Crystal, System, Method, Total spin-up minus spin-down population of the Hf atoms [electrons], Total spin-up minus spin-down population of the O atoms [electrons]
monoclinic HfO₂, "hafnium self-interstitial (Hfᵢ), -1 charge state, S = 1/2, symmetry close to C1", PBEsol on HSE06 geometries, 0.67, 0.33